Cu2VTe3S (Cm)
functional: optB88-vdW
remark: doubtful: it includes the strain energy of another functional's geometry
mixing energy relative to Cu2VS4 and Cu2VTe4 in the P-42m structure: -13.83 meV per atom